Calculated properties

MgCoGa in I4mm
functional: r²SCAN
K_0: 85 GPa

CuAl2Si in P6_3/mmc, no. 194
functional: r²SCAN
electronic density of states near the Fermi level (within about 0.2 eV): 0.408 states/eV per atom

cadmium silicon arsenide (CdSiAs2) in P-4m2, no. 115
functional: LAK
enthalpy of formation: -0.09 eV atom⁻¹
observed: CdSiAs2 (I-42d): formation enthalpy -74.5 kJ/mol

Au2NiGa in P4/mmm
functional: PBEsol+DMFT
maximum dynamically screened moment of a d shell in the paramagnetic state: 0.109 μB
maximum equal-time d-shell moment: 0.984 μB
quasi-particle mass in units of the bare band mass: 1.417